Calculated properties

* In3GaAl2As6 (space group Cm), Pb substituting for In (site 2 of 3), 1 in 9: AM05 (remark: doubtful: it includes the strain energy of another functional's geometry) ΔE_sub 1.26 eV
* Sn8Ge3Si5 (space group Pm), Ga substituting for Sn (site 2 of 8), 1 in 16: PET-OMat-S (machine-learned potential) ΔE_sub -0.30 eV
* NbW2 (space group Fd-3m), Na substituting for Nb, 1 in 8: DFT-r2SCAN ΔE_sub 2.65 eV
* Ba2Se3S (space group P1), Bi substituting for Se (site 2 of 3), 1 in 18: MACE-MPA-0 (machine-learned potential) ΔE_sub 0.85 eV
* AgCu3Al12 (space group Fmmm), Pd substituting for Cu (next to 4 Ag and 8 Al), 1 in 6: PET-OMAD-S (machine-learned potential) ΔE_sub -1.40 eV
* AlB₄Mg (space group P6/mmm, No. 191), substitutional Sn on the Mg site, substitution level 1/4: MS-B86bl (remark: doubtful) ΔE_sub 2.65 eV
* Sc2HfP2 (space group P4/mbm), Te substituting for P, 1 in 16: r²SCAN+D3(BJ) ΔE_sub 1.68 eV
* As₃Ga₃Sc₁₀ (space group P-62m, No. 189), substitutional Ge on the Ga site, substitution level 1/6: DFT-r2SCAN ΔE_sub -0.81 eV
* As₄In₅N (space group Imm2, No. 44), substitutional Fe on the In site (next to 2 N), substitution level 1/15: DFT-PBEsol (remark: doubtful: it relaxed to a cell whose proportions differ from the given one's by over 8%) ΔE_sub 1.72 eV
* chalcopyrite magnesium silicon arsenide, substitutional Fe on the Si site, substitution level 1/8: r²SCAN+rVV10 (remark: doubtful: it includes the strain energy of another functional's geometry) ΔE_sub 1.73 eV
* Al₆CoNi₂Ru₃ (space group Amm2, No. 38), substitutional Ag on the Ru site (next to 8 Al, 2 Co, 1 Ni and 3 Ru), substitution level 1/6: DFT-HSE06 ΔE_sub 1.94 eV
* GaN₅Sc₂Y₂ (space group R-3m, No. 166), substitutional Pb on the Sc site, substitution level 1/6: DFT-r2SCAN ΔE_sub 7.03 eV